NaAgF2 [P4/mmm] | r²SCAN (remark: doubtful: it includes the strain energy of another functional's geometry) | ΔE_mix vs. Fm3̄m AgF and Fm3̄m NaF: 34.85 meV per atom